{"compound": "N-vacancy defect near the interface between Si2N2O and Si(001)", "system": "0.4 Å deep in the a-Si2N2O layer measured from interface 1, bonded to 3 Si", "method": "DFT-HSE06", "remark": "one site in one model; a metastable level; this method missed its lab check", "vertical level above valence band of Si (charge -1 to 0) [eV]": 0.28, "relaxation energy after the vertical transition (charge -1 to 0) [eV]": 0.71, "mass-weighted displacement ΔQ between the charge states (0/-1) [amu^½ Å]": 1.8}